formula & symmetry & case & method & frontier d-band width W [eV] & largest hopping integral in the frontier d bands [eV] & spread of the on-site energies of the frontier d orbitals [eV] \\
\hline
Ca3ZnCoO6 & R-3c & bands: pbesol & PBEsol & 3.01 & 0.109 & 2.43 \\
vanadium dioxide(M1) & P2$_{1}$/c & bands: r2scan & r²SCAN & 2.67 & 0.290 & 0.70 \\